TiRhGe, (11-20) film, ~9 Å thick, indexed on the ordered crystal's axes, outermost Rh replaced by Cu
functional: DFT (PBEsol)
work function: 4.42 eV

HfTi4Al2C3 (R3m), Zr substituting for Hf, 1 in 4
functional: DFT (r2SCAN)
density of states within about 0.4 eV of the Fermi level: 0.323 states/eV per atom

tetragonal YNi₄P₂(001) surface (P4₂/mnm), film thickness 5.3 Å
functional: DFT (PBEsol)
density of states within about 0.2 eV of the Fermi level: 0.921 states/eV per atom

MnIr3Al2 (P4/mmm), Pb substituting for Al, 1 in 8
functional: v2-sregTM
density of states within about 0.4 eV of the Fermi level: 0.361 states/eV per atom
spin polarisation near the Fermi level: 1.83 %
net spin moment of the cell: 0.118 μB
largest spin moment on one atom: 3.771 μB

PbCN2 (Pnma), sheet, 2 layers
functional: TPSS
calculated smallest direct gap: 2.205 eV

trigonal Zr₄CN₃ (P3̄m1)
functional: DFT (PBEsol)
volume: 12.0 Å³/atom

Fe6BSi2 (P31m), neutral Fe-on-Si antisite, 27-atom cell, from the pure elements
functional: hybrid DFT (HSE06)
remark: doubtful: it includes the strain energy of another functional's geometry
formation energy: 0.64 eV

rhombohedral Na₃GaF₆ (R3̄), zinc substituting for gallium, site fraction 1/4
functional: r2SCAN+rVV10
net spin moment of the cell: 1 μB
largest spin moment on one atom: 0.285 μB

orthorhombic VMoGe₄ (Cmme)
functional: rSCAN
remark: doubtful: it includes the strain energy of another functional's geometry
formation energy: -0.10 eV/atom

tetragonal CeAgAs₂ (P4/nmm), neutral silver-on-cerium antisite, periodic cell with 32 atoms
functional: DFT (PBEsol)
remark: doubtful
density of states within about 0.4 eV of the Fermi level: 2.018 states/eV per atom

Sr3Mg3In8 (Immm), Y substituting for Sr (17-fold site), 16.7% Y
functional: hybrid DFT (HSE06)
density of states within about 0.4 eV of the Fermi level: 0.315 states/eV per atom

kesterite-type Cu₂ZnGeS₄, iridium substituting for zinc, site fraction 1/4
functional: PBEsol+SOC
remark: doubtful: the moment doesn't fit the electron count, so bands are partly filled on this k-mesh
net spin moment of the cell: 1.406 μB
largest spin moment on one atom: 0.578 μB
largest orbital moment on one atom, in size: 0.263 μB

tetragonal BaAuNiSn₂(100) surface (P4/nmm), film thickness 4.7 Å
functional: r2SCAN+rVV10
remark: doubtful
density of states within about 0.2 eV of the Fermi level: 0.401 states/eV per atom

hexagonal Ir₃Ni (P6̄m2)
functional: BLYP
density of states within about 0.2 eV of the Fermi level: 1.400 states/eV per atom
mean Fermi velocity: 3.418 10⁵ m/s

tetragonal Ti₂NbCu₁₂ (I4/m)
functional: hybrid DFT (HSE06)
remark: doubtful: it includes the strain energy of another functional's geometry
formation energy: 0.05 eV/atom

tetragonal AgCu₂ (I4/mmm)
functional: DFT (PBEsol)
density of states within about 0.2 eV of the Fermi level: 0.289 states/eV per atom
mean Fermi velocity: 10.31 10⁵ m/s